First-principles data

Compound	Symmetry	Theory	Remark	Result
In3Ga3S3TeSe2	P31m, no. 157	B3LYP	doubtful: it includes the strain energy of another functional's geometry	energy of mixing ΔE_mix (reference states: InGaSSe and InGaSTe, both in space group P3m1) -3.514 meV per atom
MgCdZn2Te4	R3m	GGA-PBEsol	-	heat of formation -0.48 eV per atom